an independent-particle absorption spectrum (r²SCAN+rVV10, shifted to HSE06's gap) predicts that SnRbBr3 (space group R3c) has a limiting solar efficiency of a film 100 nm thick of 6.4 %, a birefringence at 589 nm of 0.119, a refractive index at 589 nm of 2.26 and a calculated height of the onset of absorption above the band gap of 0.01 eV.
an independent-particle absorption spectrum (r²SCAN+rVV10, shifted to HSE06's gap) gives ZnCuAsSe4 (space group I-4) a limiting solar efficiency of a film 100 nm thick of 23.3 %, a birefringence at 589 nm of 0.154, a refractive index at 589 nm of 3.08 and a calculated height of the onset of absorption above the band gap of 0.11 eV.